{"formula": "antimony sulfide (Sb2S3)", "sg": "#62", "case": "two-dimensional structure, 3L", "xc": "HSE06@PBE", "remark": "doubtful: the step to a band edge, which was taken from another method's bands, may not hold here", "valence band maximum below the vacuum level [eV]": 5.74}